First-principles data

crystal; space group; method; result
PdInIrO6; P-31c; r2SCAN; "Ir NQCC (absolute value) 398 MHz; highest NQR transition frequency for Ir 199 MHz"
MoO3-II; -; r2SCAN+rVV10; "rms displacement of Mo along the a axis at 298 K 0.062 Å; RMS atomic displacement (Mo, b axis, 298 K) 0.057 Å; u_rms of Mo along c at 298 K 0.086 Å; rms displacement of O along the a axis at 298 K 0.093 Å; RMS atomic displacement (O, b axis, 298 K) 0.095 Å; u_rms of O along c at 298 K 0.104 Å"